Simulation summary

Calculations on a (100)-oriented surface of CdSb$_{2}$ (cadmium antimonide) [I4$_{1}$22, no. 98] (top layer Sb, then 2 Cd, from the bulk band edges) with r2SCAN+rVV10 yield an ionization potential (IP) of 5.1 eV.